Computed values

Mg$_2$CrSbO$_6$ (space group No. 11) | r2SCAN+U | Curie point: 11 K | mean-field estimate of the ordering temperature: 23 K | paramagnetic Curie temperature θ$_p$: 23 K | width of the magnon spectrum: 7.4 meV | spin-wave stiffness coefficient: 5.6 meV Å² | A$_{exch}$: 0.07 pJ/m
MgMo3S4 (space group P-1) | r2SCAN shifted to the HSE06 gap | theoretical onset–gap separation (E$_{onset}$ − E$_{gap}$): 0.20 eV | direct absorption onset at α = 10 μm⁻¹: 2.33 eV | α$_{dir}$(589 nm): 1.6 per μm | ideal solar cell efficiency η (thickness L = 0.5 μm, direct absorption): 19.2 %
CaMgCuAl (space group C2/m) | r2SCAN meta-GGA | aluminum electric field gradient (V$_{zz}$): 1.68 ×10²¹ V/m² | EFG asymmetry parameter η at the Al site: 0.93 | magnitude of e²qQ/h at the Al site: 5.94 MHz | highest ν$_{NQR}$(Al): 1.59 MHz
RuIr$_3$ (space group No. 221), 99Ru Mössbauer spectroscopy | r2SCAN meta-GGA | Ru Mössbauer isomer shift with respect to ruthenium metal: -0.21 mm/s | Mössbauer quadrupole coupling of ruthenium: 0.00 mm/s
ZnBe$_2$F$_6$ (space group No. 15) | r2SCAN meta-GGA | average Bader volume per Zn atom: 8.7 Å^3 | average Bader volume per Be atom: 1.3 Å^3 | average Bader volume per F atom: 14.4 Å^3
Fe$_2$RhAu (space group No. 123) | r2SCAN meta-GGA | Re(ε) at 633 nm: -11 | imaginary dielectric function ε$_2$(633 nm): 30
EuOI (space group No. 129) | r2SCAN+rVV10 | bulk modulus: 33 GPa
CaPtAl$_2$ (space group No. 63) | r2SCAN meta-GGA | ε$_2$^inter(3 eV): 10 | ε$_2$^inter(5 eV): 4.9
Fe5Co2 (space group C2/m) | r2SCAN meta-GGA | elastic stiffness C44: 72.5 GPa | elastic stiffness C55: 95.7 GPa | elastic stiffness C66: 114 GPa | elastic stiffness C15: 39.9 GPa | elastic stiffness C25: -33.3 GPa | elastic stiffness C35: -2.2 GPa
PdAu$_8$ (space group No. 139) | r2SCAN meta-GGA | modulus of rigidity: 25.6 GPa | modulus of elasticity in tension: 72.9 GPa | Poisson ratio: 0.42 | calculated density: 18 g/cm^3 | bulk modulus (K): 158 GPa | universal elastic anisotropy index: 0.94
SrPt3Ge (space group I4mm) | r2SCAN meta-GGA (remark: metallic, and in good metals electrons carry most of the heat) | B/G ratio: 2.91 | longitudinal sound velocity v$_L$: 3.91 km/s | S-wave velocity V$_S$: 1.90 km/s | mean sound velocity v$_m$: 2.13 km/s | Debye temperature: 237 K | amorphous limit of the lattice thermal conductivity: 0.60 W/(m·K)
C12H8MnN2O4 (space group C2/c) | HSE06 hybrid DFT | theoretical E$_g$: 3.23 eV
Ba$_2$AgP$_2$ (space group No. 12) | r2SCAN+rVV10 | n(Ba 5p) per atom summed over filled states: 6.0 | occupied Ba 5p band center relative to the valence band maximum: -13.89 eV | n(Ag 4d) per atom summed over filled states: 9.8 | occupied Ag 4d band center relative to the valence band maximum: -5.56 eV | n(P 3p) per atom summed over filled states: 4.6 | occupied P 3p band center relative to the valence band maximum: -2.52 eV
V$_6$IrGe (space group No. 200), 193Ir Mössbauer spectroscopy | r2SCAN meta-GGA | Ir Mössbauer isomer shift with respect to iridium metal: 2.44 mm/s | nuclear quadrupole splitting of Ir: 0.00 mm/s
Sc$_3$AsTe$_3$ (space group No. 11) | r2SCAN+rVV10 | elastic stiffness C46: 1.8 GPa
Mg$_6$CrVO$_8$ (space group No. 123) | r2SCAN+U | theoretical band gap E$_g$ of the nonmetallic spin channel: 1.81 eV